ordered Mg0.4Zn0.6O in R3m (at 4.5 gigapascals) was studied in GGA-PBEsol, where its calculated smallest valence-to-conduction band gap at the same k-point equals 1.336 eV. As measured, Mg0.4Zn0.6O (alloy, wurtzite, P63mc) has an optical gap of 4.35 eV (film, 298 K, approximate, excitonic absorption edge, barrier layers, optical transmittance).
Within LDA, AlBPSb in R3m (keeping the GaBPSb lattice) is found to have a calculated smallest valence-to-conduction band gap at the same k-point of 1.348 eV.